Calculated properties

1. Ru (P63/mmc), C interstitial at a prismatic ⟨a⟩ edge dislocation, b = 1/3⟨11-20⟩, ξ ∥ [0001], gliding on (1-100), periodic images of the defect 8.5 Å apart along the line: PBEsol (remark: the same calculation in r2SCAN missed its lab check in other metals) segregation energy to the dislocation, sign chosen so that positive means attraction 1.54 eV